alpha-manganese sulphate, +1.5% biaxial strain in the (100) plane | DFT (LDA) | magnetization M: 0.83 Bohr magnetons per atom
YLaMgO4 (I4mm) | SevenNet-0 (machine-learned potential) | volume: 13.1 Å3/atom
ZrHfS3Se (P3m1), +2% uniaxial strain along [0001] | r2SCAN+rVV10 | volume: 23.7 Å3/atom
CaNi2SiO6 (Cc) | PBE+U | calculated band gap on the k-point mesh, which may exceed the true gap (0 if below 0.1 eV): 0.55 eV
CoCu3Al3 (R3m), +2.4% biaxial strain in the (0001) plane | DFT-PBEsol | N(E) within ~0.2 eV of EF: 0.499 states/eV per atom | spin polarization near EF: -15.46 % | maximum site-projected spin moment: 0.598 Bohr magnetons | strain-induced change in total energy: 10.77 meV per atom | mean in-plane stress (negative in compression): 5.522 GPa
Sr2ZrVO6 (P4/mmm), +3% biaxial strain in the (001) plane | DFT-HSE06 | magnetization M: 0.10 Bohr magnetons per atom
Al3Cu2 (Immm), +1.6% uniaxial strain along [100] | DFT-PBEsol | N(E) within ~0.2 eV of EF: 0.349 states/eV per atom | strain-induced change in total energy: 0.875 meV per atom | tension-positive uniaxial stress: 0.983 GPa
Ti5PbBa4O15 (P4/mmm), +0.75% biaxial strain in the (001) plane | DFT-PBE | strain-induced change in total energy: 1.273 meV per atom | mean in-plane stress (negative in compression): 2.236 GPa
In3PAs2 (I-4m2) | DFT-PBEsol | volume: 27.1 Å3/atom
NaO (disodium peroxide) (Immm), -3.6% biaxial strain in the (010) plane, other dimensions held | DFT-PBEsol | effective mass of electrons: 0.76 m₀
BN (F-43m), -1% biaxial strain in the (001) plane | CHGNet 0.3.0 (machine-learned potential) | strain-induced change in total energy: 1.703 meV per atom | mean in-plane stress (negative in compression): -4.875 GPa
Ga5P2As3 (R3m) | DFT-PBEsol | volume: 21.6 Å3/atom
MoW3S7Te, two-dimensional crystal, +2.4% biaxial strain in its plane | GFN1-xTB (tight binding) | harmonic mean of the directional hole effective masses: 1.175 m₀ | strain-induced change in total energy: 12.48 meV per atom | avg. in-plane σ2D (tension > 0): 2.627 N/m
Al2Ga3Mn5 (C2/m), no spin | DFT-PBE | lattice constant a: 7.152 Å | cell length b: 4.122 Å | unit cell dimension c: 8.751 Å | crystal density: 7.190 g/cm3 | mean nearest-neighbor separation: 2.494 Å
ZnMgBr4 (P2/m) | PBE+D3(BJ) | volume: 25.7 Å3/atom
Sn2Mg3Pt3 (Pmm2) | DFT-PBE | calculated band-gap energy: 0.00 eV